{"formula": "NH₂ on clean Ag(111)", "case": "coverage 0.87 per nm², intact", "xc": "r²SCAN+rVV10", "shortest interfacial N-Ag bond, adsorbate N to substrate Ag [Å]": 2.21, "largest change in N-H bond length on adsorption [Å]": -0.011}